With ωB97M-V/SMD//B3LYP-D4 with 12 explicit outer waters, we obtain for the [Cr(NH3)6]³⁺ complex in water (octahedral, S = 3/2) a total IAO charge on the outer water molecules of 0.34 e.
With r2SCAN meta-GGA, we obtain for an O atom (bonded to 1 In, 1 Ga and 2 Zn at 1.92 to 2.11 Å) in underdense amorphous InGaZnO4 of density 5.24 g/cm³ (defect-free quenched configuration #4) (remark: such values missed their lab check; a learned potential made the glass) a ¹⁷O quadrupolar coupling constant C_Q of 1.52 MHz and an asymmetry ηQ of the quadrupole coupling tensor of 0.53.